Computed values

LaOBr/PtS2 bilayer was studied in r2SCAN+rVV10 with HSE06 band edges, where its CBO (LaOBr − PtS2) equals 1.89 eV. InSe/In2Se3-oct bilayer was studied in r2SCAN+rVV10 with HSE06 band edges, where its CBO (InSe − In2Se3-oct) equals 1.21 eV.